Formula & Theory & Result \\
\hline
Hf on GaAs(001) & DFT-r2SCAN & interface energy -0.65 J/m² \\
Ima2 Ca2Ga2O5(010) on Pbcm TlF(100) & r2SCAN+rVV10 & work of separation 0.42 J/m²; shortest distance across 2.81 Å; interface dipole 0.25 eV \\